First-principles data

Q: What does DFT-HSE06 give for the (001) face of intermetallic MgZnGa (C2/m) (14.8 Å film)?
A: The mean density of states in a window of roughly ±0.2 eV centred on EF is 0.248 states/eV per atom.

Task: estimate the DFT-PBEsol result for a substitutional Bi impurity at the Sn site (BiSn) in SnSi₂As₄ (P-42m) (1 in 4).
Answer: substitutional energy 0.76 eV

Task: estimate the PET-OMat-S (machine-learned potential) result for the (110) surface of Ca2Ni3O8 (C2/m) (5.0 Å film).
Answer: surface formation energy 0.77 J/m²

Task: estimate the WC result for magnesium mercury zinc telluride (MgHgZnTe₃) (Cm).
Answer: theoretical width of the largest electronic gap close to EF 0.885 eV and theoretical occupied-unoccupied gap 0.885 eV

Q: What does r2SCAN+D3(BJ) give for TaNbSn₃S₇Se₃ (Cm)?
A: The E_form is -0.74 eV/atom.

Q: What does DFT-PBEsol give for a neutral Mn antisite on the Au site (MnAu) (site 3 of 3) in intermetallic MnAu₃ (Fmmm) (32-atom cell)?
A: The average outward relaxation of the first-neighbor shell around the defect is -0.035 Å and the maximum atomic displacement in the host lattice is 0.080 Å.

Q: What does r2SCAN+D3(BJ) give for a sheet of Na₂H₆PtO₆ (P-3) (1 layer)?
A: The VBM depth below vacuum is 5.21 eV.

Task: estimate the DFT-HSE06 result for a substitutional Ge impurity at the Ga site (GeGa) in intermetallic YPdGa₂ (Cmcm) (1 in 16).
Answer: mean density of states in a window of roughly ±0.4 eV centred on EF 0.307 states/eV per atom

Task: estimate the DFT-HSE06 result for the (11-20) face of ordered In₀.₂Ga₀.₈P₀.₈As₀.₂ (R3m) (3.9 Å film).
Answer: VBM depth below vacuum 5.96 eV

Task: estimate the DFT-HSE06 result for Ta substituting for Y in CaYPd4Al2 (P-6m2) (1 in 4).
Answer: mean density of states in a window of roughly ±0.4 eV centred on EF 0.430 states/eV per atom

Task: estimate the DFT-r2SCAN result for the (100) face of scandium silver arsenide (ScAgAs₂) (P4/nmm) (9.6 Å film).
Answer: mean density of states in a window of roughly ±0.2 eV centred on EF 0.284 states/eV per atom

Task: estimate the DFT-r2SCAN result for a neutral Mg antisite on the Sn site (MgSn) in intermetallic MgYSn₂ (P4/mmm) (32-atom cell, from the pure elements).
Answer: formation energy 0.20 eV

Task: estimate the DFT-r2SCAN result for intermetallic Pd₇AuNi₄Zn₄ (Immm) (close pair) (remark: doubtful: the cells may differ in a second way, such as a distortion that only some of them made, so their differences needn't come from the stated change).
Answer: pair association energy (negative favors association) -0.231 eV

Task: estimate the DFT-r2SCAN result for a neutral missing Ge atom (VGe) in Zr₈Ge₂C₃N₃ (P-3m1) (48-atom cell).
Answer: average outward relaxation of the first-neighbor shell around the defect -0.040 Å and maximum atomic displacement in the host lattice 0.088 Å

Q: What does DFT-HSE06 give for the (10-10) face of intermetallic LaScNi₂Ga₂ (P-3m1) (7.4 Å film) (remark: doubtful: the cells may differ in a second way, such as a distortion that only some of them made, so their differences needn't come from the stated change)?
A: The work function is 3.13 eV.

Q: What does DFT (LDA) give for the (010) face of ordered CdSe₀.₅Te₀.₅ (Pmn2₁) (8.9 Å film)?
A: The EA is 4.48 eV.

Task: estimate the r2SCAN+SOC result for a substitutional Pb impurity at the Ti site (PbTi) in intermetallic TiAl₂ (C2/m) (1 in 18).
Answer: mean density of states in a window of roughly ±0.4 eV centred on EF 0.466 states/eV per atom

Q: What does r2SCAN+D4 give for the (11-20) surface of SrHOI (P63mc) (6.3 Å film)?
A: The theoretical direct band gap is 4.478 eV.

Q: What does PET-MAD-S 1.6 (machine-learned potential) give for a substitutional Ge impurity at the Ga site (GeGa) (site 2 of 2) in ordered In₀.₂₅Ga₀.₂₅Al₀.₅Sb (Amm2) (1 in 4)?
A: The substitutional energy is 0.82 eV.

Task: estimate the DFT-HSE06 result for a substitutional Mn impurity at the Zn site (MnZn) in ordered Mg₀.₅Zn₀.₅O (I-42d) (under +0.75% of biaxial strain in the (001) plane, 1 in 8) (remark: doubtful: it includes the strain energy of another functional's geometry).
Answer: substitutional energy -0.66 eV

Q: What does DFT-PBEsol give for a neutral missing P atom (VP) (site 3 of 3) in Ga₇P₃As₂Sb₂ (Cm) (42-atom cell, from the pure elements) (remark: doubtful)?
A: The formation energy is 3.06 eV.

Task: estimate the DFT-PBEsol result for the (100) face of zirconium gallium selenide (ZrGaSe) (P4/nmm) (3.7 Å film).
Answer: work function 4.58 eV

Task: estimate the TM result for a neutral missing Al atom (VAl) in intermetallic HfCrRuAl (F-43m) (32-atom cell) (remark: doubtful: the moment doesn't fit the electron count, so bands are partly filled on this k-mesh).
Answer: total spin magnetic moment of the cell 25.66 μ_B and largest atomic spin magnetic moment 3.040 μ_B

Q: What does DFT-HSE06 give for TaPt4Zn3 (P4/mmm)?
A: The E_form is -0.74 eV/atom.